DFT-r2SCAN predicts that CuIr2La4 (C2/m, monoclinic) has a formation energy of -0.58 eV/atom. DFT-r2SCAN predicts that Co8Nb3Zn (R3m, rhombohedral) has a states at the Fermi level of 1.13 per eV per atom. r2SCAN+U predicts that AsO5W (C2/c, monoclinic) has a bulk over shear modulus of 1.47, a longitudinal sound speed of 4.94 km/s, a transverse sound speed of 2.95 km/s, a mean sound speed of 3.27 km/s, a Debye temperature of 413 K and a minimum lattice thermal conductivity of 1.1 W/(m K). r2SCAN+rVV10 gives Na4Se4Si (Pnma, orthorhombic) an elastic constant (C11) of 29.1 GPa, an elastic constant (C12) of 16.1 GPa, an elastic constant (C13) of 15.2 GPa, an elastic constant (C22) of 38.7 GPa, an elastic constant (C23) of 18.3 GPa and an elastic constant (C33) of 38.9 GPa.